Calculated properties

Crystal & Symmetry & System & Functional & Remark & Result \\
\hline
KAsF$_6$ & R-3, #148 & uniaxial [0001] strain of +3%, laterally clamped & r²SCAN & - & static permittivity 5.7 \\
KRhS$_2$ & R-3m, #166 & - & r²SCAN & - & volume 23.5 Å³/atom \\
AgNb$_3$O$_8$ & C2/c, #15 & - & PBEsol & - & lowest optical phonon at the zone centre (negative if imaginary) 58.83 cm⁻¹; mean electronic relative permittivity 6.776; long-wavelength refractive index (mean over directions) 2.603 \\
TlSbTeO$_6$ & P312, #149 & - & HSE06 & without LO-TO splitting & top optical phonon 703 cm-1 \\
ordered SbSe$_{1.5}$S$_{0.5}$ & Cm, #8 & - & rVV10 & - & bulk modulus 26 GPa \\
Nb$_2$CrMo$_3$ & R-3m, #166 & - & r²SCAN+rVV10 & - & density of states within about 0.4 eV of the Fermi level 1.017 states/eV per atom; energy of mixing from NbCr2 and NbMo2 in the Fd-3m structure 18.12 meV/atom \\
HfNb2N & P4/nmm & +3% biaxial strain in the (001) plane & HSE06 & - & lowest optical phonon at the zone centre (negative if imaginary) 70.55 cm⁻¹ \\
MgCd2STe2 & Cm & - & PBEsol & - & shear modulus (Hill average) 14.26 GPa; Young's modulus (Hill average) 38.68 GPa; Poisson's ratio (Hill average) 0.357; longitudinal speed of sound in a polycrystal 3.614 km/s; transverse speed of sound in a polycrystal 1.706 km/s \\